First-principles data

crystal  functional  remark  result
Σ27 (115)[1-10] symmetric tilt grain boundary in rock-salt TaC  r2SCAN  not checked against measurements  Griffith work of fracture to the crystal's plain, relaxed surfaces 2.89 J m-2; work of separation of the perfect crystal along the grain boundary planes 4.98 J m-2
the Σ17 (410)[001] symmetric tilt grain boundary in diamond-cubic C  r2SCAN  not checked against measurements  Griffith work of fracture to the crystal's plain, relaxed surfaces 7.34 J m-2; work of separation of the perfect crystal along the grain boundary planes 11.41 J m-2
Σ13 (320)[001] symmetric tilt grain boundary in rutile SnO2  r2SCAN  not checked against measurements; may depend on the cell's size  Griffith work of fracture to the crystal's plain, relaxed surfaces 2.03 J m-2
Σ11 (332)[1-10] symmetric tilt grain boundary in rock-salt MgO  r2SCAN  not checked against measurements  Griffith work of fracture to the crystal's plain, relaxed surfaces 6.24 J m-2; work of separation of the perfect crystal along the grain boundary planes 8.55 J m-2